* MoNi2Al (space group P4/mmm): r2SCAN+rVV10 (remark: doubtful: it includes the strain energy of another functional's geometry) E_form -0.31 eV/atom